DFT results

crystal & system & theory & remark & result \\
\hline
hydroxyl-covered monoclinic ZrO$_{2}$($\bar{1}$11) with a bridging OH density of 4.5 × 10¹⁴ cm⁻² & F atom (bonded to Cl; accepting an H bond from O) of intact adsorbed ClF3, at a coverage of 0.75/nm² & PBEsol ΔSCF on r²SCAN+rVV10 geometries & not checked against measurements; at best metastable, as a reacted form is lower; less sure, as electrons probably drifted into a level that the hole pulls down & core-level F 1s binding-energy shift (relative to F bonded to Cl in gaseous ClF3, 1.71 Å from its heavy neighbour) -2.60 eV \\
aminated monoclinic HfO$_{2}$(001) slab with 3.8 NH$_{2}$ and 3.8 OH per nm², both in bridge sites & F atom (bonded to 2 Hf of the surface) of reacted NF3 (split into F2N (on N) and F (on Hf)), at a coverage of 0.95/nm² & PBEsol ΔSCF on r²SCAN+rVV10 geometries & not checked against measurements; the surface is metastable, as it has a lower form; other products may be lower & core-level F 1s binding-energy shift (relative to F bonded to N in gaseous NF3) -5.55 eV \\
TiO$_{2}$(101) (anatase, clean surface) & F atom (bonded to C, and to Ti of the surface) of intact adsorbed octafluorocyclobutane, at a coverage of 0.86/nm² & HSE06 ΔSCF on r²SCAN+rVV10 geometries & not checked against measurements & core-level F 1s binding-energy shift (relative to F bonded to C in gaseous C4F8) -0.65 eV \\
4H-SiC(0001), with one H on each top Si atom & F atom (bonded to Si of the surface; one of 2 alike) of reacted ClF3 (split into ClF (with no bond to the surface) and 2 × F (on Si)), coverage 1.02 per nm² & r²SCAN ΔSCF on r²SCAN+rVV10 geometries & not checked against measurements; other products may be lower & core-level F 1s binding-energy shift (relative to F bonded to Cl in gaseous ClF3, a mean over 3 such atoms) -2.34 eV; initial-state part of the F 1s shift (relative to F bonded to Cl in gaseous ClF3, a mean over 3 such atoms) -1.36 eV; final-state (screening) part of the F 1s shift (relative to F bonded to Cl in gaseous ClF3, a mean over 3 such atoms) -0.98 eV \\